crystal  space group  method  result
trigonal Ba24Hf5ReO36  P-3  r2SCANh  formation energy -3.0 eV per atom
monoclinic GeSi2S6  C2/c  G0W0@r2SCAN (with r2SCAN's spin-orbit coupling added)  computed least direct gap by G0W0 with spin-orbit coupling 3.34 eV; computed excess of the least direct gap over the band gap by G0W0 with spin-orbit coupling 0.00 eV
monoclinic RbLiSnO2  C2/m  r2SCAN+rVV10  bulk modulus 28 GPa
monoclinic Li4Sr3Si2N6  C2/m  DFT (r2SCAN)  magnetic moment 0.0 μB per atom